| Compound | System | Theory | Remark | Result |
|---|---|---|---|---|
| GaAlAs2:C (P-4m2, [C] = 3.4×10²⁰ cm⁻³, 1.56% of As sites) | ordered alloy, neutral dopants in a periodic supercell, undoped r2SCAN lattice parameters, without SOC | LAK on r²SCAN geometries | not checked against measurements | cell volume times rms matrix element of the dopant potential between valence states separated by 0.48 Å⁻¹ and lying 0.17 eV from the band edge 9 eV Å³ |
| AlSb (F-43m) with Cd on 3.12% of the Al sites (5.4×10²⁰ cm⁻³) | periodic array of neutral dopants, at the undoped r2SCAN+rVV10 lattice, no spin-orbit coupling | HSE06 on r²SCAN geometries | not checked against measurements | cell volume times rms matrix element of the dopant potential between valence states separated by 0.51 Å⁻¹ and lying 0.21 eV from the band edge 99 eV Å³ |